Simulation summary

At the PBEsol on HSE06 geometries level, Hf-site Ag in ordered Hf0.5Zr0.5O2 (Pc) (polar orthorhombic phase, Hf and Zr in alternate (001) planes, charge +1, spin 1, about C1 symmetry, nucleus: O with 2 Hf at 2.09 to 2.13 Å, 1 O at 2.19 Å and 1 Zr at 2.20 Å, 6.3 Å from the atom with the most spin) (remark: a lower, rearranged state exists) shows an isotropic ¹⁷O hyperfine constant A_iso of -17.6 MHz, a ¹⁷O anisotropic hfi parameter (A∥ − a)/2 of -26.2 MHz, an e²qQ/h for ¹⁷O of -4.33 MHz and a Voronoi spin population of the atom of 0.338 electrons.
According to DFT-HSE06, an O–O defect pair (O_i–O_i) in hafnium oxide (HfO2) (Pca21) (charge -1, spin 1/2, about C1 symmetry, nucleus: O with 3 Hf at 2.04 to 2.17 Å, 2.51 Å from the atom with the most spin) (remark: this charge is never the stable one; the electron may be partly the host's own) has an isotropic ¹⁷O hyperfine constant A_iso of -6.78 MHz, a ¹⁷O anisotropic hfi parameter (A∥ − a)/2 of -5.61 MHz, an e²qQ/h for ¹⁷O of 1.89 MHz, a η of 0.58, a Voronoi spin population of the atom of 0.030 electrons and a net s-electron spin within the atom's projector augmented-wave sphere of 0.001 electrons.
At the r2SCAN on HSE06 geometries level, a La–Y defect pair (La_Al–Y_Al) in alpha-alumina (R-3c) (charge -1, spin 1/2, about C1 symmetry, nucleus: O with 2 Al at 1.78 to 1.93 Å, 1 Y at 2.08 Å and 1 La at 2.34 Å, 2.08 Å from the atom with the most spin) (remark: in a test radical the isotropic part was over 25% off the all-electron value) shows an isotropic ¹⁷O hyperfine constant A_iso of -3.23 MHz and a ¹⁷O anisotropic hfi parameter (A∥ − a)/2 of -3.57 MHz.
At the r2SCAN on HSE06 geometries level, Zr-site Ni in monoclinic zirconia (P21/c) (charge 0, spin 1, about C1 symmetry, nucleus: O with 1 Ni at 2.10 Å and 3 Zr at 2.10 to 2.22 Å, 2.1 Å from the atom with the most spin) (remark: a lower, rearranged state exists; in a test radical the isotropic part was over 25% off the all-electron value) shows an isotropic ¹⁷O hyperfine constant A_iso of -28.7 MHz and a ¹⁷O anisotropic hfi parameter (A∥ − a)/2 of -6.72 MHz.